Calculated properties

Crystal & Symmetry & Case & Functional & Remark & Result \\
\hline
amorphous TiSi2O6 & - & reaction Ti-O + NH3 → Ti-NH2 + H-O of one molecule with one Ti-O bond, at one 1.82 Å bond picked for a low transition state, with the attacked Ti bonded to 4 O, and the leaving O to 2 Ti at an angle of 131° to the bond & PBE0-D3(BJ) on r2SCAN+rVV10 geometries & barely checked against measurements; a learned potential made the glass; other bonds change too; probably about 0.2 eV too low, to judge by coupled cluster on molecules; the search is unsure in glasses with a metal; a higher saddle may lie on the way & saddle-point energy (isolated molecule + pristine glass taken as zero) 0.13 eV; ΔE‡ relative to the molecule's lowest minimum beside the bond 1.00 eV \\
tetragonal ZrSiO$_{4}$ & I4$_{1}$/amd & H–H complex (H$_{\mathrm{i}}$–H$_{\mathrm{i}}$), charge -1, spin 1/2, about C1 symmetry, nucleus: O with 1 Si at 1.61 Å and 2 Zr at 2.18 to 2.19 Å, 2.19 Å from the atom with the most spin & HSE & this charge is never the stable one & ¹⁷O A-tensor eigenvalue of smallest magnitude 1.50 MHz; ¹⁷O principal hyperfine coupling constant (middle by magnitude) 5.95 MHz; largest-magnitude principal value of the ¹⁷O hyperfine tensor 6.34 MHz; core correction A$_{1c}$ to the ¹⁷O Fermi-contact hyperfine coupling 0.52 MHz \\
gaseous GeH3Br & - & name: bromogermane & binary-encounter-Bethe (BEB) theory on Hartree-Fock orbitals with an ωB97M-V threshold & this method missed its lab check & peak electron-impact total ionization cross section (TICS) 8.83 Å² \\
cubic Dy$_{2}$O$_{3}$ & Ia-3 & Ru interstitial & HSE & a lower state may be missing; less sure for a partly filled d or f shell; the host's gap may be too narrow; this method missed its lab check & (0/+1) donor level above the valence band 4.15 eV; (0/+1) donor level below the conduction band 1.31 eV; (-2/0) transition level above the valence band 4.89 eV; (-2/0) transition level below the conduction band 0.57 eV \\